Tl2PbSnS4 (No. 121) | r²SCAN+rVV10 | ΔHf -0.51 eV per atom
RbMnBr3 (P63/mmc) | r²SCAN+U+rVV10 fit to orders | Curie–Weiss temperature ΘCW from exchange parameters fitted to magnetic orderings -110 K
KAlMo2O8 (No. 164) | DFT (r2SCAN) | ρ_calc 3.42 g/cm³ | energy above the convex hull of competing phases -15 meV/atom | energy of cohesion 5.64 eV per atom [measured: density 3.4 g/cm³ (X-ray density)]
Rb2HgVCl6 (No. 164) | r²SCAN+U | net magnetization 0.00 Bohr magnetons per atom